freestanding HfO₂ membrane with (011) faces and 6 cation layers, derived from the polar oIII polymorph (Pca2_1), 3 adsorbed H₂O per face in a 37 Å² cell, negative face given 1 H⁺ taken from the positive face, polar direction c by r2SCAN+rVV10 (remark: not checked against measurements) -> average M–O_3c bond length on the negative polar face 2.10 Å, average partial charge (Bader) of O with cation coordination number 3 at the negative polar surface -1.31 e, average cation–OH bond length for 1-fold coordinated OH on the negative polar surface 2.07 Å, average Bader charge of OH coordinated to 1 cation on the negatively polarized surface -0.67 e, ⟨d(M–OH)⟩ for μ_2-OH on the P− face 2.20 Å, mean net charge from Bader analysis of OH with 2 cation neighbours on the polarisation's negative face -0.71 e
M-phase (P21/c) Hf₀.₅Zr₀.₅O₂ (001) film with 6 layers of metal ions and vacuum on both sides, Hf and Zr on alternate atomic planes, top and bottom surfaces each with 2 O exchanged for 2 NH per 27 Å² cell by r2SCAN+rVV10 (remark: not checked against measurements; sensitive to the arrangement of H) -> mean d(M–O_3c) on the lower-E_vac face 2.07 Å, average net charge from Bader partitioning for oxygen bonded to 3 cations at the surface with the lower vacuum energy level -1.30 e
freestanding ZrO₂ membrane with (100) faces and 6 cation layers, derived from the polar oIII polymorph (Pca2_1), bulk P along [001], H₂O surface density of 3 per 26 Å² on each of the two faces by r2SCAN+rVV10 (remark: not checked against measurements; some molecules are loosely bound and turn easily; sensitive to the arrangement of H) -> mean d(M–O_3c) on the lower-E_vac face 2.14 Å, average net charge from Bader partitioning for oxygen bonded to 3 cations at the surface with the lower vacuum energy level -1.34 e, average bond length of 1-fold cation-coordinated OH at the termination with the lower vacuum level 2.13 Å, avg. Bader charge of 1-fold cation-coordinated OH on the slab face with lower E_vac -0.68 e, avg. bond length of OH bound to 2 cations (lower-E_vac face) 2.16 Å, average Bader charge q(OH) at sites with 2 nearest-neighbour cations on the face of lower vacuum level -0.68 e